Computed values

We ran a learned potential, in random cells that it relaxed and DFT didn't on CaMgZn$_4$Al$_4$Ge$_4$ (space group P$\bar{3}$m1) (pair: Ca Mg) and found that its E$_{ord}$ (MLIP energies, cells relaxed with the MLIP and not DFT) is 3 meV atom⁻¹.
When TaV$_3$B$_6$ (space group Amm2) (pair: Ta V) is calculated with a learned potential, in random cells that it relaxed and DFT didn't, the E$_{ord}$ (MLIP energies, cells relaxed with the MLIP and not DFT) is -4 meV atom⁻¹.